Calculations on the (001) surface plane of B20 MnSi (space group P2_13) (6.7-Å-thick slab) with DFT (LDA) yield a magnetic moment of 0.76 μB/atom. With TPSS, we obtain for a neutral missing nitrogen atom (next to 2 Si) in HfSi5N8 (space group I-4) (28-atom supercell, referenced to the pure elements) (remark: doubtful: it includes the strain energy of another functional's geometry) a formation energy of 2.75 eV. Calculations on the (001) surface plane of ZnMn2S3 (space group Immm) (21.4-Å-thick slab) with DFT-PBEsol (remark: not the ground state) yield a surface energy of 0.76 J/m2. Calculations on Si2GeC (space group Cm) with DFT-PBEsol yield a volume of 15.0 Å³/atom. With AM05, we obtain for the (001) surface plane of body-centered cubic K (5.2-Å-thick slab) (remark: doubtful) a density of states within about 0.2 eV of the Fermi level of 0.942 states/eV per atom. Calculations on fluorite-type ZrH2 with DFT-PBE yield a density of states within about 0.4 eV of the Fermi level of 0.389 states/eV per atom. Calculations on the (10-10) surface plane of FeNi (space group R-3m) (4.3-Å-thick slab) with DFT-PBEsol yield a work function of 4.71 eV. With DFT-r2SCAN, we obtain for GaInO3 (space group R32) (remark: doubtful: it includes the strain energy of another functional's geometry) a formation energy of -1.90 eV/atom.